Calculated properties

Q: What does r²SCAN give for Tc₂As₃ (P1̄, #2)?
A: The formation energy from the elements is -0.3 eV per atom.